Calculated properties

Ca5Zn7Mo6O30 (P1) was studied in hybrid DFT (HSE06), where its calculated VBM–CBM gap equals 3.71 eV.
CaHgO2 (P63/mmc) was studied in DFT (r2SCAN), where its K0 equals 77 GPa.
Within DFT (r2SCAN), Ca16La7BeSb8O48 (P1) (remark: the magnetic order is undecided) is found to have a net magnetic moment μ of 0.01 μ_B/atom.
The (001) surface of Y2Cu2O5 (Pna21) was studied in DFT (r2SCAN), where its E_surf equals 1.07 J m⁻².
a (111)-oriented Cu7S4 surface (P-43m) was studied in DFT (r2SCAN), where its E_surf equals 0.29 J m⁻².
Within derived from HSE06, and from the study of self-trapping (r2SCAN, with the carrier's self-interaction removed), Rb3Ba5TiNb3O15(O2) (P1) is found to have a calculated band gap Eg less the depth of the STH state of 2.66 eV.
a (211)-oriented Zr3RuOs2B3 surface (Pmma) was studied in DFT (r2SCAN), where its E_surf equals 2.78 J m⁻².
Within DFT (r2SCAN), Ir2Be2Zn (I4/mmm) is found to have a K0 of 220 GPa.
Within DFT (r2SCAN), a (211)-oriented ZnAlReO3N surface (P-4m2) (remark: may be polar) is found to have an E_surf of 1.80 J m⁻².
Within DFT (r2SCAN), a (20-21)-oriented Ru3Be surface (P63/mmc) is found to have a workfunction of 4.93 eV.
Sc2GeTe4 (C2/m) was studied in r2SCAN+rVV10, where its mean atomic volume equals 29.5 Å3/atom.
Within DFT (r2SCAN), Be2BPN4 (P21/c) is found to have a net magnetic moment μ of 0.00 μ_B/atom.
Within r2SCAN+rVV10, Ca3Sc8In3S16 (P63/mmc) is found to have a modulus of rigidity of 32 GPa and a Young modulus of 80 GPa.
K2NiWO2(PO4)2 (P41212) was studied in r2SCAN+U, where its mean atomic volume equals 14.1 Å3/atom.
Within hybrid DFT (HSE06), Be3AlN3 (P63/mmc) is found to have a calculated VBM–CBM gap of 5.45 eV.
Ag8Mn7PoF48 (P1) was studied in r2SCAN+U, where its E_form equals -2.06 eV/atom.
a (101)-oriented TaIrGe surface (Pnma) was studied in DFT (r2SCAN), where its E_surf equals 2.14 J m⁻².
La6TaN8 (Fm-3m) was studied in DFT (r2SCAN), where its calculated VBM–CBM gap equals 0.00 eV.
When NaBiO3 (R-3) is measured, the density is 6.5 g/cm³ (given as relative density). NaBiO3 (Pnma) was studied in DFT (r2SCAN), where its density equals 7.20 g/cc, its formation energy with respect to competing phases equals 33 meV/atom and its E_coh equals 3.62 eV/atom.
Fe8SnSe18 (C2/c) was studied in DFT-PBEsol, where its density equals 7.24 g/cc.
a (001)-oriented SmTc2Si2 surface (I4/mmm) was studied in DFT (r2SCAN), where its E_surf equals 1.64 J m⁻².
Ce11BiO24 (P2/m) was studied in DFT (r2SCAN), where its K0 equals 188 GPa.
Within DFT (r2SCAN), MgAs2O6 (C2/c) is found to have a modulus of rigidity of 44 GPa and a Young modulus of 109 GPa.
Measurements on PbO2 (P42/mnm) find a formation enthalpy of -277.4 kJ/mol (plattnerite, 298.15 K). plattnerite (lead dioxide) was studied in DFT (r2SCAN), where its E_form equals -0.95 eV/atom.